gas-phase ion-pair formation e⁻ + Si(CH2tBu)F3 → SiF3⁻ + CH2tBu⁺ (rearranged) + e⁻; B2GP-PLYP-D3(BJ)//ωB97X-D3(BJ) (remark: not checked against measurements); thermodynamic threshold energy at 0 K: 8.30 eV
the gas-phase dissociative ionization e⁻ + GaCl(OH) → GaCl + OH⁺ + 2 e⁻; B2GP-PLYP-D3(BJ)//ωB97X-D3(BJ) (remark: not checked against measurements); thermodynamic threshold energy at 0 K: 15.00 eV
e + CH2=CHCN → H + CH2CCN+ + 2e (dissociative ionization, gas phase), parent molecule: acrylonitrile; PBE0-D3(BJ)//ωB97X-D3(BJ); thermodynamic threshold energy at 0 K: 13.64 eV
process RuH(g) + e⁻ → Ru(g) + H⁺(g) + 2e⁻; ωB97M-V//ωB97X-D3(BJ) (remark: not checked against measurements; an atom's spin-orbit lowering may be too small); thermodynamic threshold energy at 0 K: 16.19 eV